Computed values

hybrid DFT (HSE06) gives Pt substituting for Ni in HfNi2As2 (P-3m1) (1 in 12) (remark: doubtful: it includes the strain energy of another functional's geometry) a substitution energy of 0.06 eV.